Computed values

Formula & Space group & System & Method & E$_{form}$ [eV] \\
\hline
orthorhombic Hf$_{4}$Zr$_{2}$C$_{3}$N$_{3}$ & Pmm2, no. 25 & neutral missing Hf atom (site 1 of 4), 24-atom supercell, elemental reference states & PET-OMat-S (machine-learned potential) & 6.00 \\